Calculated properties

HISS predicts that an Al substitutional on Zn (Al_Zn) in YCuZn (space group P31m, trigonal) (site fraction 1/9) has a density of states within about 0.4 eV of the Fermi level of 0.538 states/eV per atom.